MgZn7Se8 (F-43m), Gd on Zn's site, an ordered alloy, on the 4b site with 4 Se neighbours at a mean 2.47 Å / r²SCAN with HSE06 band edges (remark: this method missed its lab check) / maximum stable charge state: 1 e / lowest stable charge state: 0.00 e
orthorhombic SrBi<sub>2</sub>Ta<sub>2</sub>O<sub>9</sub> (Cmc2<sub>1</sub>, No. 36), point defect Er<sub>Ta</sub> / DFT-HSE06 (remark: a further charge may be stable) / maximum stable charge state: 0.00 e / lowest stable charge state: -2 e
tetragonal BaTiO<sub>3</sub> (P4mm, No. 99), point defect Sr<sub>Ti</sub> / DFT-HSE06 (remark: the perfect host is probably unstable at 0 K; a further charge may be stable) / maximum stable charge state: 0.00 e / lowest stable charge state: -2 e
ordered Ga<sub>0.5</sub>Al<sub>0.5</sub>Sb (P-4m2, No. 115), point defect Zr<sub>Ga</sub>, ordered phase of the alloy / DFT-HSE06 (remark: this method missed its lab check) / maximum stable charge state: 1 e / lowest stable charge state: 0.00 e
monoclinic As2Se3 (P21/c), Pb on As's site, on the 4e site with 3 Se neighbours at a mean 2.43 Å / DFT-HSE06 (remark: not checked against measurements) / maximum stable charge state: 1 e / lowest stable charge state: -1 e
ordered Ga<sub>0.75</sub>Al<sub>0.25</sub>P (P-43m, No. 215), point defect Hf<sub>Ga</sub>, ordered phase of the alloy / DFT-HSE06 (remark: a further charge may be stable; this method missed its lab check) / maximum stable charge state: 1 e / lowest stable charge state: 0.00 e
ferroelectric LiTaO3 (R3c), Co on Ta's site / DFT-HSE06 (remark: a charge may not be stable; a further charge may be stable; this method missed its lab check) / maximum stable charge state: 4 e
ordered AlSb<sub>0.125</sub>As<sub>0.875</sub> (F-43m, No. 216), point defect Ni<sub>Al</sub>, ordered-alloy host, Wyckoff position 16e, coordinated by 3 As and 1 Sb (mean bond length 2.49 Å) / DD-RSH-CAM (remark: this method missed its lab check) / maximum stable charge state: 0.00 e / lowest stable charge state: -1 e
Si2CN4 (Aea2), Cr on C's site / DFT-HSE06 (remark: a charge may not be stable; a further charge may be stable; this method missed its lab check) / maximum stable charge state: 2 e
GaAl3P4 (P-43m), Hf on Ga's site, an ordered alloy / r²SCAN with HSE06 band edges (remark: a further charge may be stable; this method missed its lab check) / maximum stable charge state: 1 e / lowest stable charge state: 0.00 e
YAl<sub>3</sub>N<sub>4</sub> (Cm, No. 8), vanadium dopant on an aluminum site, chemically ordered alloy, 2a site, 4 N neighbors, mean bond length 1.95 Å / r²SCAN with HSE06 band edges (remark: this method missed its lab check) / maximum stable charge state: 2 e
zircon-type ZrSiO<sub>4</sub>, point defect La<sub>Zr</sub> / r²SCAN with HSE06 band edges (remark: a further charge may be stable; this method missed its lab check) / maximum stable charge state: 0.00 e / lowest stable charge state: -1 e
zinc blende AlP (F-43m, No. 216), point defect I<sub>P</sub> / r²SCAN with HSE06 band edges (remark: a further charge may be stable) / maximum stable charge state: 2 e / lowest stable charge state: 0.00 e
BiSbTe<sub>3</sub> (P2/m, No. 10), point defect Ru<sub>Bi</sub>, ordered phase of the alloy / DD-RSH-CAM (remark: this method missed its lab check) / maximum stable charge state: 0.00 e / lowest stable charge state: -1 e
InN, point defect Mn<sub>i</sub> / r²SCAN with HSE06 band edges (remark: a lower state may be missing; a charge may not be stable; a further charge may be stable; this method missed its lab check) / maximum stable charge state: 3 e
α-quartz GeO<sub>2</sub> (P3<sub>1</sub>21, No. 152), point defect Sn<sub>Ge</sub> / DD-RSH-CAM (remark: a further charge may be stable) / maximum stable charge state: 1 e
ordered In<sub>0.25</sub>Al<sub>0.75</sub>As (P-43m, No. 215), point defect Fe<sub>i</sub>, ordered phase of the alloy / DFT-HSE06 (remark: a lower state may be missing; this method missed its lab check) / maximum stable charge state: 2 e / lowest stable charge state: 0.00 e
ordered In<sub>0.75</sub>Al<sub>0.25</sub>As (P-43m, No. 215), point defect Sr<sub>Al</sub>, ordered phase of the alloy / r²SCAN+rVV10 with HSE06 band edges (remark: a further charge may be stable; this method missed its lab check) / maximum stable charge state: 0.00 e / lowest stable charge state: -1 e
ordered Ga<sub>0.875</sub>Al<sub>0.125</sub>As (F-43m, No. 216), point defect Nb<sub>Ga</sub>, chemically ordered alloy, 4a site, 4 As neighbors, mean bond length 2.46 Å / r²SCAN with HSE06 band edges (remark: a charge may not be stable) / maximum stable charge state: 2 e
InAlP2 (P-4m2), Sr on In's site / DFT-HSE06 (remark: a charge may not be stable; not checked against measurements) / maximum stable charge state: 2 e
ordered Hf<sub>0.5</sub>Zr<sub>0.5</sub>O<sub>2</sub> (Cmmm, No. 65), point defect Li<sub>Zr</sub> / r²SCAN with HSE06 band edges (remark: a further charge may be stable) / maximum stable charge state: 2 e / lowest stable charge state: -3 e